crystal & symmetry & case & functional & remark & result \\
\hline
AgBC$_4$PN$_3$ & R3m & - & PET-MAD-S 1.6 (machine-learned potential) & - & volume 20 Å³ per atom \\
In$_3$GaPSb$_3$(010) slab & Cm & 11.1 Å film & hybrid DFT (HSE06) & doubtful: it includes the strain energy of another functional's geometry & surface energy 0.5 J/m² \\
Sr2PAt & R-3m & neutral At-on-P antisite, 28-atom cell & DFT (r2SCAN) & - & calculated widest gap near the Fermi level 1.934 eV; calculated gap between filled and empty levels 0.000 eV \\
MoRh2 & Pnma & (001) surface, 12.3 Å film & hybrid DFT (HSE06) & - & density of states within about 0.2 eV of the Fermi level 0.487 states/eV per atom \\
Sr6Y3CdAg5 & Pmc21 & middle pair & DFT-PBEsol & - & density of states within about 0.4 eV of the Fermi level 0.925 states/eV per atom \\
Fe$_3$Pt$_2$Ni & C2/m & - & hybrid DFT (HSE06) & doubtful: it includes the strain energy of another functional's geometry & energy of formation -0.3 eV per atom \\
cubic gallium monophosphide & - & substitutional bromine on the phosphorus site (Br$_{\mathrm{P}}$), 1 in 16 & MS-B86bl & doubtful: it includes the strain energy of another functional's geometry & substitution energy 3.1 eV \\
Zr4NiZn3 & P4/mmm & - & SevenNet-0 (machine-learned potential) & - & bulk modulus 112 GPa \\
Ag$_3$Cu(110) slab & P4/mmm & 8.0 Å film & DFT (r2SCAN) & doubtful & density of states within about 0.2 eV of the Fermi level 0.353 states/eV per atom \\
Ti$_3$IrO & I4/mcm & substitutional indium on the iridium site (In$_{\mathrm{Ir}}$), 1 in 8 & BLYP & - & density of states within about 0.4 eV of the Fermi level 0.904 states/eV per atom \\
RbBa$_2$TaO$_5$(010) slab & Immm & 12.9 Å film & hybrid DFT (HSE06) & - & mean distance to the nearest neighbour 2.205 Å; distance between the film's outermost nuclei 12.06 Å; shortest distance between two atoms 1.927 Å \\
Ba$_2$HfZrF$_{12}$ & C222 & - & DFT (r2SCAN) & - & energy of formation -4.2 eV per atom \\
V$_5$Se$_2$S$_2$(001) slab & C2/m & 19.3 Å film & r²SCAN+D3(BJ) & - & work function 3.7 eV \\
Ga$_2$BAs$_3$(100) slab & I$\bar{4}$m2 & 7.5 Å film & DFT (r2SCAN) & - & mean distance to the nearest neighbour 2.255 Å; distance between the film's outermost nuclei 6.131 Å; shortest distance between two atoms 2.032 Å \\
CaMgS$_2$ & - & (001) slab, about 8 Å thick (on the ordered crystal's own axes) & DFT-PBEsol & - & electron affinity 2.1 eV \\
SrCoSeO$_6$ & P312 & neutral lithium at an interstitial site (Li$_{\mathrm{i}}$), 27-atom cell, from the pure elements & SOGGA & doubtful: it includes the strain energy of another functional's geometry & defect formation energy -3.2 eV \\
C15 TiCo$_2$ & - & substitutional silicon on the cobalt site (Si$_{\mathrm{Co}}$), 1 in 16 & hybrid DFT (HSE06) & - & density of states within about 0.4 eV of the Fermi level 0.839 states/eV per atom \\
Nb$_4$Pt & C2/m & - & PET-OMat-S (machine-learned potential) & - & energy of formation -0.2 eV per atom \\
InTeS & Cmcm & substitutional antimony on the tellurium site (Sb$_{\mathrm{Te}}$), 1 in 12 & DFT (r2SCAN) & - & density of states within about 0.4 eV of the Fermi level 0.166 states/eV per atom \\
TiNiSi-type TiPtGe(010) slab & - & 5.8 Å film & r²SCAN+SOC & doubtful: it includes the strain energy of another functional's geometry & surface energy 2.1 J/m² \\
KReCl$_5$F & I4mm & - & DFT-PBEsol & doubtful: the cell and its end members may not have kept one structure & energy of mixing from KReF6 and KReCl6 in the Fm-3m structure -12.04 meV/atom \\
CaLa$_2$CrO$_6$ & R$\bar{3}$ & substitutional aluminum on the chromium site (Al$_{\mathrm{Cr}}$), 1 in 4 & DFT (r2SCAN) & - & lattice constant a 5.780 Å; lattice constant c 13.54 Å; mean distance from the doped site to its 6 nearest neighbours 1.925 Å; change in volume per atom -0.488 % \\
Zr$_3$CoAl$_3$Sn$_2$ & P31m & neutral aluminum vacancy (V$_{\mathrm{Al}}$), 27-atom cell & r²SCAN+rVV10 & - & density of states within about 0.4 eV of the Fermi level 0.510 states/eV per atom; spin polarisation near the Fermi level 13.63 %; net spin moment of the cell 4.007 μB; largest spin moment on one atom 1.083 μB \\
Ti$_3$GaC & Cmmm & neutral titanium vacancy (V$_{\mathrm{Ti}}$) (site 3 of 3), 30-atom cell & DFT (r2SCAN) & - & mean outward shift of the defect site's first shell of neighbours -0.114 Å; largest shift of a host atom 0.245 Å \\